DFT results

DFT-r2SCAN run on K2SrCr2O8 (space group R-3m) finished: bulk modulus = 46 GPa
r2SCAN+rVV10 run on C₁₂H₈O₄Pb (space group C2/c, no. 15) finished: calculated least direct gap = 2.20 eV, calculated band gap with spin-orbit coupling = 2.10 eV
DFT-r2SCAN run on Rh₃In₃Ga (space group R-3m, no. 166) finished: calculated band gap = 0.00 eV
DFT-r2SCAN run on Sc₂NbCo₅B₂ (space group P4/mbm, no. 127) finished: resistivity times mean free path along worst axis = 35.8 ×10⁻¹⁶ Ω m², spin polarisation of current = 76 %